gaseous Ni(NH2)2⁺, doublet, cation of: diamidonickel by r2SCAN-D4//ωB97X-D3(BJ) (remark: a ground state's spin is unsure) -> electronic spin-state splitting E_quartet − E_doublet 0.11 eV
gaseous Nb(OH)3⁻, doublet, anion of: trihydroxoniobium by r2SCAN-D4//ωB97X-D3(BJ) -> electronic spin-state splitting E_quartet − E_doublet 0.05 eV
gaseous Fe(CO)4⁺, doublet, cation of: tetracarbonyliron by B2GP-PLYP-D3(BJ)//ωB97X-D3(BJ) (remark: a ground state's spin is unsure) -> electronic spin-state splitting E_quartet − E_doublet 0.30 eV
gaseous MoOClI⁻, doublet, anion of: chloroiodooxomolybdenum by ωB97M-V//ωB97X-D3(BJ) -> electronic spin-state splitting E_quartet − E_doublet 0.27 eV
gaseous RhO3, name: rhodium trioxide by PBE0-D3(BJ)//ωB97X-D3(BJ) -> electronic spin-state splitting E_quartet − E_doublet 0.45 eV
gaseous RhBr(CO)⁺, doublet, cation of: bromo(carbonyl)rhodium by B2GP-PLYP-D3(BJ)//ωB97X-D3(BJ) -> electronic spin-state splitting E_quartet − E_doublet 0.34 eV